Pt/Rh(111) (single adatom, 3% biaxial compression) by PBEsol → nearest-neighbor Rh distance at the saddle point of the minimum-barrier hop 2.47 Å, perpendicular height at the transition state for the most favourable hop, referenced to the clean surface's highest atom 2.03 Å, Bader charge at the saddle point of the lowest-barrier hop -0.20 e, adatom local spin magnetic moment, magnitude, by Hirshfeld analysis at the saddle of the minimum-barrier hop 0.00 μ_B